Computed values

Q: What does r²SCAN+rVV10 give for tetragonal Al2Ga2Zn11HgS16Cl4 (P-4)?
A: The formation enthalpy is -1.03 eV per atom.

Task: estimate the HSEsol result for triclinic In16Ag16PSe15S15At (P1).
Answer: formation enthalpy -0.51 eV per atom

Q: What does r²SCANh give for tetragonal AgPN2 (I-42d)?
A: The formation enthalpy is -0.20 eV per atom.

Q: What does DFT-r2SCAN give for trigonal HgSc2B3 (P-3m1)?
A: The formation enthalpy is -0.73 eV per atom.

Task: estimate the DFT-r2SCAN result for rhombohedral PbMgB2O6 (R-3).
Answer: formation enthalpy -2.25 eV per atom

Task: estimate the r²SCAN+U result for Ba4Cu3O6(SO4) (I-43m).
Answer: formation enthalpy -1.98 eV per atom

Task: estimate the DFT-PBEsol result for trigonal Ga4Au2NiGe2 (P-3m1).
Answer: formation enthalpy -0.21 eV per atom

Q: What does HSE06+D3 give for orthorhombic Cd5ZnS6HCl (Cmc2_1)?
A: The formation enthalpy is -0.76 eV per atom.

Task: estimate the DFT-r2SCAN result for monoclinic Ba4Mo3O16As (C2).
Answer: formation enthalpy -2.54 eV per atom

Task: estimate the r²SCANh result for NiScGa15Sn7O40 (Pm).
Answer: formation enthalpy -1.94 eV per atom

Task: estimate the DFT-r2SCAN result for rhombohedral Fe6GeSb3 (R3m).
Answer: formation enthalpy 0.07 eV per atom

Q: What does DFT-r2SCAN give for hexagonal ReB2?
A: The formation enthalpy is -0.46 eV per atom.

Q: What does r²SCAN+rVV10 give for orthorhombic TaAgF8 (Cmmm)?
A: The formation enthalpy is -2.52 eV per atom.

Task: estimate the DFT-r2SCAN result for rhombohedral ThLaB4C2 (R-3m).
Answer: formation enthalpy -0.57 eV per atom

As measured, V3Si (A15, Pm-3n) has a formation enthalpy of -37 kcal/mol (298 K).
Task: estimate the DFT-r2SCAN result for tetragonal V3Si (P4_2/n) (NM calculation).
Answer: formation enthalpy -0.38 eV per atom

Task: estimate the DFT-r2SCAN result for triclinic Nb6Sc5MnO24 (P-1).
Answer: formation enthalpy -3.22 eV per atom

Q: What does r²SCAN+U give for monoclinic Sn2Ti5FeO16 (C2/m)?
A: The formation enthalpy is -2.68 eV per atom.

Task: estimate the r²SCAN+rVV10 result for monoclinic TbAgRb2Cl6 (P2_1/c) (NM calculation).
Answer: formation enthalpy -2.18 eV per atom

Task: estimate the DFT-r2SCAN result for MgTi36InSi16N18 (P-6m2).
Answer: formation enthalpy -1.28 eV per atom

In the lab, GaN (P63mc) shows a formation enthalpy of -160 kJ/mol.
Task: estimate the DFT-HSE06 result for wurtzite GaN (P63mc).
Answer: formation enthalpy -0.56 eV per atom

Task: estimate the r²SCAN+rVV10 result for rhombohedral Ba5Rb2F12 (R-3m).
Answer: formation enthalpy -3.91 eV per atom

Task: estimate the DFT-r2SCAN result for trigonal Cd2Zr3B4 (P-3m1).
Answer: formation enthalpy -0.74 eV per atom

Task: estimate the DFT-r2SCAN result for Ti7RuRh5Hg2 (I4mm).
Answer: formation enthalpy -0.64 eV per atom

Q: What does DFT-r2SCAN give for tetragonal Si35C37 (P-4m2)?
A: The formation enthalpy is -0.25 eV per atom.